Computed values

At the ωB97M-V/SMD//B3LYP-D4 level, the aqueous reaction H2O2 + Ga(OH)2(NH2)(H2O) → Ga(OH)2(ONH2)(H2O) + H2O (undissociated molecules at 1 mol/L in pure water, no explicit solvent) (remark: checked against only a few measurements) shows a Gibbs free energy change for the reaction at 25 °C of -76.0 kJ mol⁻¹ and a ΔE$_{elec}$ of reaction of -96.3 kJ mol⁻¹.
At the r2SCAN on HSE06 geometries level, C in an interstitial position in As1 Ga1 (charge 0, spin 1, about Cs symmetry, nucleus: Ga with 4 As at 2.41 to 2.44 Å, 3.52 Å from the atom with the most spin, mean of 2 alike) shows a net spin within the atom's Voronoi cell of 0.043 electrons.
According to HSE06, Ir substituting for Si in quartz (SiO$_2$) (space group P3$_2$21, #154) has a minimum Ir–O interatomic distance in charge state -1 of 1.94 Å, an iridium displacement from the lattice site in the -1 charge state of 0.01 Å, a minimum Ir–O interatomic distance in charge state -2 of 1.98 Å, an iridium displacement from the lattice site in the -2 charge state of 0.11 Å, a minimum Ir–O interatomic distance in charge state -3 of 1.89 Å and an iridium displacement from the lattice site in the -3 charge state of 0.82 Å.
At the r2SCAN with a full core hole level, a random O atom in InGaZnO$_4$ quenched into the amorphous state at 270 K ps⁻¹ (no defects) (remark: such values missed their lab check; a learned potential made the glass) shows an O K-edge onset (σ = 0.25 Mb, 1 eV broadening, calibrated to expt. ZnO peak, avg. of 32 sites) of 531.92 eV, an O K-edge XANES onset energy (minimum across 32 sites, 0.25 Mb cross-section criterion, 1 eV broadening, energy scale aligned with the measured ZnO peak) of 530.68 eV, an onset energy E$_{onset}$ of the O K absorption edge at 0.25 Mb (largest of 32 site values, 1 eV broadening, calibrated against the measured ZnO peak) of 532.78 eV, an O K-edge onset std. dev. (1σ, 32 sites) of 0.48 eV, an average O K-edge NEXAFS onset energy (5 sites each bonded to 2 In and 1 Ga, 0.25 Mb cross-section criterion, 1 eV broadening, aligned using the experimental ZnO peak) of 531.68 eV and an average O K-edge NEXAFS onset energy (3 sites each bonded to 1 In and 2 Ga, 0.25 Mb cross-section criterion, 1 eV broadening, aligned using the experimental ZnO peak) of 532.39 eV.
According to LAK on r2SCAN geometries, an In atom (neighbours O at 2.06, 2.12, 2.15, 2.20 and 2.23 Å; nearest metal Ga at 2.99 Å; 4.3 Å from the defect) at an O vacancy (charge +1; the missing O was bonded to 2 In, 1 Ga and 1 Zn; nearest metals Zn at 2.1 Å, In at 2.2 Å, In at 2.3 Å, Ga at 2.5 Å and In at 3.3 Å) in In-Ga-Zn oxide (amorphous, 1:2:1 metal atomic ratio) (remark: not checked against measurements; a learned potential made the glass; the isotropic part lacks core polarization; this form is never the stable one in HSE06) has an isotropic hyperfine constant A$_{iso}$ of ¹¹⁵In of 139 MHz, a smallest-magnitude principal value of the ¹¹⁵In hyperfine tensor of 137 MHz, an intermediate-magnitude principal value of the ¹¹⁵In hyperfine tensor of 138 MHz and a principal hyperfine parameter A$_{ii}$ of ¹¹⁵In (largest in magnitude) of 142 MHz.
According to ωB97M-V//ωB97X-D3(BJ), the gas-phase dissociation MoO2Me⁺ → MoO2 + CH3⁺ (remark: not checked against measurements) has a dissociation energy (T = 0 K) of 4.09 eV.
According to r2SCAN-D4//ωB97X-D3(BJ), the gas-phase electron–TiOBr collision process yielding the TiBr⁺ fragment ion, a neutral O atom and 2 free electrons (remark: not checked against measurements; an electronic state is unsure) has a thermodynamic threshold energy at 0 K of 14.12 eV.
At the HSE06 level, a stack of pseudomorphic In0.5Ga0.5As on InP(001) (interface 1) (remark: the alloy is an ordered stand-in; not checked against measurements) shows a conduction band offset (CBM of InP less that of In0.5Ga0.5As) of 0.34 eV.
According to HSE06, wurtzite GaN co-doped with Zn (16.7% of cation sites) and Ti (16.7% of cation sites) (relaxed lattice parameters and positions (zero stress), one Ga$_{32}$Zn$_8$Ti$_8$N$_{48}$ SQS, no configurational averaging) (remark: not checked against measurements) has a static relative permittivity ε$_r$ normal to c at constant strain of 11.02 and a clamped static relative permittivity along the c axis of 12.81.
According to rev-vdW-DF2, CH$_2$CHCCH$_2$* on Ir(111) has a net atoms-in-molecules (AIM) charge of the adsorbate of -0.29 e, a change in work function due to adsorption of one adsorbate per 1.03 nm² of -0.72 eV and an ω$_{max}$ of the adsorbate (harmonic) of 3038 cm^-1.
At the r2SCAN+rVV10 level, free-standing ZrO$_2$(111) (cubic P$\bar{4}$3m parent phase, thickness of 5 cation layers) (1 HF adsorbed on each surface per 45 Å² cell) (remark: not checked against measurements; the film left that phase as it relaxed, and what it became depends on the search) shows a mean metal–ligand bond length of surface OH species attached to 2 metal centres of 2.25 Å and a ⟨q$_{Bader}$⟩ of μ_2-OH at the surface of -0.70 e.
At the r²SCAN level, aluminum and cerium co-doped monoclinic HfO$_2$ (P21/c) on 12.5% and 6.25% of cation sites respectively, with 3.12% of O sites vacant for charge compensation (relaxed lattice parameters and positions (zero stress), one Hf$_{26}$Al$_4$Ce$_2$O$_{62}$ SQS, no configurational averaging) (remark: not checked against measurements) shows an energy relative to the polar orthorhombic Pca2_1 phase of -59.7 meV per formula unit.
At the LAK on r2SCAN geometries level, a Ga atom (bonded to 4 O and 1 H; to 4 O without the defect; 2.12 Å from the defect) at interstitial H (charge -1; as H on metal; nearest metals Ga at 1.6 Å, Ga at 2.1 Å, Zn at 2.9 Å, Ga at 3.2 Å and Ga at 3.2 Å) in amorphous In-Ga-Zn oxide (In:Ga:Zn = 2:1:2) (remark: such values missed their lab check; a learned potential made the glass; usually not the lowest form at this charge) shows a quadrupole interaction constant C_Q of the ⁷¹Ga nucleus of -15.7 MHz.
According to PBE0-D3(BJ)//ωB97X-D3(BJ), the removal of one hydrogen atom from an isolated SiH$_2$FI molecule to leave SiHFI (remark: not checked against measurements) has a bond dissociation energy at 0 K of 3.66 eV.
At the r2SCAN+rVV10//rev-vdW-DF2 level, the surface reaction ScCp2Cl(ads) + AlH(CH$_3$)$_2$(ads) → ScCp2(ads) + AlH(CH$_3$)$_2$Cl(ads) on Al/Sc-terminated Al$_3$Sc(111) (remark: the same calculation in rev-vdW-DF2 missed its lab check; the path may rise further; only an estimate, as no saddle converged; further bonds break past the saddle) shows a transition-state energy relative to the separately adsorbed reactants of 0.75 eV.
At the scalar-relativistic r2SCAN level, an isolated pair of neutral Ni and Xe atoms (lowest electronic state found, the interaction energy over the bare nuclei's repulsion) (remark: not checked against measurements) shows a V(r)/[Z₁Z₂e²/(4πε₀r)] at a separation of 0.7 Å of 0.0226, a V(r)/[Z₁Z₂e²/(4πε₀r)] at a separation of 0.8 Å of 0.0157, a V(r)/[Z₁Z₂e²/(4πε₀r)] at a separation of 0.9 Å of 0.0107, a V(r)/[Z₁Z₂e²/(4πε₀r)] at a separation of 1 Å of 0.00720, a V(r)/[Z₁Z₂e²/(4πε₀r)] at a separation of 1.1 Å of 0.00491 and a V(r)/[Z₁Z₂e²/(4πε₀r)] at a separation of 1.2 Å of 0.00337.